When a Zr atom (bonded to 6 O at 2.00 to 2.30 Å; 2.5 Å from the defect's centre; 5.0 Å into the amorphous ZrO2 from the interface) at an O vacancy (charge +2; 3.1 Å into the amorphous ZrO2 from the interface) in a stack of a-ZrO₂/a-Al₂O₃ stack is calculated with HSE06 hybrid DFT (remark: one small model of the interface; includes a wider rearrangement of the stack), the intrinsic-atomic-orbital (IAO) charge of Zr (ground state) is 1.59 e.